Computed values

With PBE0-D3(BJ)/SMD//B3LYP-D4, we obtain for the aqueous SiF₃-OSi(OH)₃ + HF₂⁻ reaction (Si–O cleavage, SiO₂ cluster model) (6 added explicit waters, c(etchant) = 1 mol/L, along the associative path) (remark: this method missed its lab check) a Gibbs energy of the reactant complex relative to the separated reactants (25 °C) of 8.0 kJ/mol, a Gibbs energy of the first transition state relative to the separated reactants (Si-F forms, 25 °C) of 20.2 kJ/mol, a Gibbs energy of the first intermediate relative to the separated reactants (adduct, 25 °C) of -27.7 kJ/mol, a Gibbs energy of the second transition state relative to the separated reactants (Si-F forms and H transfer, 25 °C) of -2.2 kJ/mol, a Gibbs energy of the second intermediate relative to the separated reactants (adduct, 25 °C) of -35.4 kJ/mol and a Gibbs energy of the third intermediate relative to the separated reactants (adduct, 25 °C) of -37.2 kJ/mol.

Calculations on a Pca2_1 Hf₀.₅Zr₀.₅O₂ (001) slab in vacuum (6 cation layers) (polar axis c, Hf and Zr in alternating planes, 1×2 cell, with 2 OH⁻ on the positive face and 2 H⁺ on the negative face, doped with 2 Sc for Hf and 1 O vacancy per 53 Å² cell, dopants in the outermost cation layer at the positive face) with r²SCAN+rVV10 (remark: not checked against measurements; includes a lasting rearrangement of the host) yield a solution energy (taking up bixbyite Sc2O3 and giving off monoclinic HfO2) of 0.054 eV per Sc.

With harmonic transition-state theory on r²SCAN+rVV10//rev-vdW-DF2, we obtain for the reaction Al(C2H5)I* → Al(C2H5)* + I* on Al-terminated D023-ZrAl3(110) (remark: the same calculation in rev-vdW-DF2 missed its lab check on barriers; no saddle was found on the path) a log10 of the backward rate constant in s⁻¹ (300 °C, per site at unit coverages) of 11.3.

Calculations on orthorhombic Pmc2₁ MgZnO₂ with Sb at 1.3×10²¹ cm⁻³ on 6.25% of Zn sites (ordered alloy, periodic neutral dopants, undoped r2SCAN lattice parameters, site sym. m, w/o SOC) with LAK on r²SCAN geometries (remark: not checked against measurements; another form is close in energy, and other methods may prefer it; the mass is rough, as the band is strongly mixed) yield a band velocity relative to the undoped band's (corrected for the array's band folding, at the Fermi surface) of 0.77.

Calculations on the reaction Zr* + N2H4(g) → Zr(N2H4)* at the added Zr atom (originally bonded to 6 F) on β-ZrF₄(100) plus one ZrF₄ formula unit (cell area 1.54 nm²) with rev-vdW-DF2//r²SCAN+rVV10 (remark: not checked against measurements) yield a reaction energy of the ligand's uptake of -2.01 eV.

Calculations on an O atom (neighbours In at 2.04 Å (which has 5 O), In at 2.11 Å (5 O), In at 2.14 Å (5 O); 2.62 Å from the defect) at an O vacancy (charge +2; the missing O was bonded to 4 In; nearest metals In at 2.1 Å, In at 2.4 Å, In at 2.4 Å, In at 2.7 Å and In at 3.6 Å) in a-InGaZnO (In:Ga:Zn = 10:1:1) (broadening of 1 eV, energy axis shifted so the ZnO peak matches experiment) with LAK with a full core hole on r²SCAN geometries (remark: not checked against measurements; a learned potential made the glass) yield a peak cross-section of the O K-edge absorption (1st of 4 peaks) of 0.82 Mb, a peak cross-section of the O K-edge absorption (2nd of 4 peaks) of 0.79 Mb, a peak cross-section of the O K-edge absorption (3rd of 4 peaks) of 0.53 Mb and a peak cross-section of the O K-edge absorption (4th of 4 peaks) of 0.49 Mb.

With TASK on r²SCAN geometries, we obtain for indium-doped cubic ZnS (space group F-43m), 3.12% Zn-site substitution, 8.0×10²⁰ cm⁻³ (neutral dopants in a periodic supercell, undoped r2SCAN lattice parameters, without SOC) (remark: not checked against measurements) a calculated mean energy of the minority-spin impurity band in the gap (above the valence band edge) of 3.77 eV, a calculated bottom of the minority-spin impurity band in the gap (above the valence band edge) of 3.49 eV, a calculated top of the minority-spin impurity band in the gap (above the valence band edge) of 3.82 eV, a filling of the minority-spin impurity band in the gap of 0.0 %, a share on In of the minority-spin impurity band in the gap of 48 % and a share on In's neighbors of the minority-spin impurity band in the gap of 40 %.

Calculations on a Ce dopant on an Al site (Ce_Al) in α-Al₂O₃ (defect charge of +1) with HSE06 (partly with r²SCAN force constants) + T-matrix (remark: not checked against measurements; the defect's scattering is probably a little low; a charged defect's resonance can depend on the cell's size) yield a lowest resonant phonon-scattering frequency (sharp or broad, from the scattering phase shifts) of 2.9 THz.

Calculations on Al-site-doped AlSb (F-43m) with 5.4×10²⁰ Sn atoms per cm³ (3.12% of that sublattice) (periodically arranged neutral impurities, cell dimensions from r2SCAN+rVV10 for the undoped crystal, no spin-orbit interaction) with HSE06 on r²SCAN geometries (remark: not checked against measurements) yield a magnetic moment per dopant of 0.99 μB, a magnetic moment on Sn of 0.13 μB and a magnetic moment on Sn's neighbors of 0.32 μB.

With r²SCAN on HSE06 geometries, we obtain for an Ir dopant on a Ti site (Ir_Ti) in rutile O₂Ti (P4₂/mnm) (charge 0, spin 1/2, about C2h symmetry, nucleus: Ti with 6 O at 1.92 to 1.99 Å, 3.59 Å from the atom with the most spin, mean of 4 alike) (remark: hardly checked against measurements for such a metal; in a test radical the isotropic part was over 25% off the all-electron value) an isotropic ⁴⁷Ti hyperfine coupling a of 0.60 MHz and an axial ⁴⁷Ti hyperfine coupling b (A∥ = a + 2b) of -0.14 MHz.

Calculations on solid Fe(C5H3BrI)(C5H5) (C5H3BrI has SMILES Brc1c[cH-]cc1I) (molecular crystal, P212121, Z = 4 (primitive cell)) with rev-vdW-DF2 yield a mean Fe-C bond length of 2.031 Å, a shortest intermolecular I-Br contact of 3.52 Å, a shortest intermolecular C-H contact of 2.72 Å and a shortest intermolecular Br-C contact of 3.42 Å.

With DD-PBE0 on HSE06 geometries, we obtain for the complex formed by a vanadium dopant on a Si site and a Mg dopant on a Si site in 4H-CSi (4H polytype, charge -2, spin 1/2, on the quasi-cubic site of Si and the quasi-cubic site of Si, about C1 symmetry, nucleus: Si with 4 C at 1.85 to 1.89 Å, 3.1 Å from the atom with the most spin) a net spin on the atom (in its Voronoi cell) of 0.008 electrons.

Calculations on a Sc dopant on a Hf site (Sc_Hf) in polar orthorhombic HfO₂ (Pca2₁) (charge +1, spin 1, about C1 symmetry, nucleus: O with 3 Hf at 2.03 to 2.23 Å, 2.57 Å from the atom with the most spin) with DD-PBE0 on HSE06 geometries (remark: a lower, rearranged state exists; the electron may be partly the host's own) yield an isotropic ¹⁷O hyperfine coupling a of -6.93 MHz, an axial ¹⁷O hyperfine coupling b (A∥ = a + 2b) of -8.55 MHz, a quadrupole coupling eQVzz/h of ¹⁷O of 2.15 MHz and a net spin on the atom (in its Voronoi cell) of 0.099 electrons.

Calculations on the reaction AlH(CH3)2Cl* + Cu* → AlH(CH3)Cl* + Cu(CH3)* on Al/Cu-terminated η2-CuAl(001) (axes b < c < a) with harmonic transition-state theory on optB88-vdW//rev-vdW-DF2 (remark: the same calculation in rev-vdW-DF2 missed its lab check on barriers; the saddle is only one stage's, and another may be higher; DFT didn't follow the whole path) yield a log10 of the forward rate constant in s⁻¹ (200 °C, per site at unit coverages) of 3.0, a log10 of the forward rate constant in s⁻¹ (300 °C, per site at unit coverages) of 4.6, a log10 of the forward rate constant in s⁻¹ (400 °C, per site at unit coverages) of 5.7 and a log10 of the backward rate constant in s⁻¹ (300 °C, per site at unit coverages) of 2.4.

Calculations on the band of the antisymmetric deformation of CH3 bonded to N (the higher in wavenumber of 2 such; 2 modes per cell) at the reacting site after the step SiMe3(NMe2) → SiMe3* + NMe2* on bare GaN(101̄0) surface with no adsorbates (simulation cell of 1.0 nm²) with DFT-PBEsol (remark: not checked against measurements; the product may have lower forms; rough, from few k-points) yield an infrared intensity (per cell, summed over both in-plane directions) of 14 km/mol.

With transition-state theory on r²SCAN+rVV10, we obtain for a single Pt adatom on monolayer h-BN under 3% of biaxial tension (remark: this method missed its lab check on barriers) a rate per path of hopping in the easiest direction (25 °C) of 1.4 s⁻¹, a rate per path of hopping in the easiest direction (100 °C) of 370 s⁻¹, a rate per path of hopping in the easiest direction (250 °C) of 220000 s⁻¹ and a rate per path of hopping in the easiest direction (400 °C) of 7.4e+06 s⁻¹.

Calculations on N_i beneath the ferromagnetic Ni(111) surface (areal nitrogen concentration 2.1 nm⁻², lowest-energy configuration with the atom 2.15–4.3 Å below the surface) with BEEF-vdW on rescaled rev-vdW-DF2 geometries (remark: the same calculation in rev-vdW-DF2 missed its lab check on pure metals) yield an absorption energy (N taken from gaseous NH3 minus 3/2 H2, negative if exothermic) of 1.86 eV and an energy relative to N on the surface of 1.02 eV.

With PBEsol on HSE06 geometries, we obtain for the Zr-Sc pair (Zr_Al–Sc_Al) in wurtzite AlN (charge 0, spin 1/2, about C1 symmetry, nucleus: Sc with 4 N at 2.05 to 2.10 Å, part of the defect, 3.02 Å from the atom with the most spin) a net spin on the atom (in its Voronoi cell) of 0.275 electrons.

With DFT (r2SCAN), we obtain for a substitutional aluminum impurity at the Σ5 (210)[001] symmetric tilt grain boundary in face-centered cubic copper (Al boundary coverage Γ = 1/(0.14 nm²), extension normal to the boundary at 0 K with the in-plane lattice clamped, bicrystal with 30 sites, least width 3.6 Å and 12 Å between adjacent boundaries) a mean lateral stress (at the highest normal stress, tension positive) of 14.0 GPa and a shear stress on the boundary plane (at the highest normal stress) of 0.0 GPa.

With ωB97M-V/SMD//B3LYP-D4, we obtain for the aqueous cleavage of the Zn-S bond of Zn(OH)(H2O)2-SH (a cluster model of ZnS) by water (3 further explicit waters, in pure water, hydrolysis) (remark: this method missed its lab check; includes the metal's uptake of water; the metal may hold too few waters) an electronic energy of the reactant complex relative to the separated reactants of -71.5 kJ/mol, an electronic energy of the transition state relative to the separated reactants (Zn-O forms and Zn-S breaks) of -6.9 kJ/mol and an electronic energy of the product complex relative to the separated reactants of -5.3 kJ/mol.

With r²SCAN-D4/SMD//B3LYP-D4, we obtain for aqueous H₃PO₄ cleavage of the Si-O bond of SiF₂-O in a SiF₂O(SiH₂O)₃ ring cluster for SiO₂ (3 added explicit waters, c(etchant) = 1 mol/L, along the associative path) (remark: this method missed its lab check) a Gibbs energy of the reactant complex relative to the separated reactants (25 °C) of 15.8 kJ/mol, a Gibbs energy of the first transition state relative to the separated reactants (Si-O forms, 25 °C) of 21.6 kJ/mol, a Gibbs energy of the first intermediate relative to the separated reactants (adduct, 25 °C) of 15.9 kJ/mol, a Gibbs energy of the second intermediate relative to the separated reactants (adduct, 25 °C) of 47.8 kJ/mol, a Gibbs energy of the third transition state relative to the separated reactants (Si-O breaks, 25 °C) of 55.6 kJ/mol and a Gibbs energy of the product complex relative to the separated reactants (25 °C) of 27.4 kJ/mol.

With PBEsol on rescaled r²SCAN geometries, we obtain for Br at a vacancy trap on the Ru sublattice of cubic AlRu (Pm3̄m) (Br with 8 Al and 6 Ru neighbors, including Ru vacancy formation, chemical potentials from gaseous Br₂ for Br and the pure element for Ru) (remark: not checked against measurements) a solution energy (without zero-point energy) of 3.08 eV and a solution energy (with zero-point energy from r2SCAN) of 3.08 eV.

Calculations on a Ga atom (bonded to 3 N at 1.93 to 1.94 Å; 2.0 Å from the defect's centre; 6.2 Å into the GaN from the interface at the Ga face (0001) of GaN) at an N vacancy (charge +1; 6.2 Å into the GaN from the interface at the N face (000-1) of GaN) in a stack of pseudomorphic Al0.25Ga0.75N on GaN(0001) with PBEsol ΔSCF on HSE06 geometries (remark: atoms' shifts narrowly missed their lab check; one small model of the interface; the alloy is an ordered stand-in) yield a core-level Ga 2p binding-energy shift (relative to the same atom without the defect) of 0.50 eV, an initial-state part of the Ga 2p shift (relative to the same atom without the defect) of 0.91 eV and a final-state (screening) part of the Ga 2p shift (relative to the same atom without the defect) of -0.41 eV.

With rev-vdW-DF2, we obtain for the reaction H2* + F* → HF* + H* on Si-terminated ZrSi2(021) (axes c < a < b) (remark: this method missed its lab check) an activation barrier from the separately adsorbed reactants of 1.14 eV.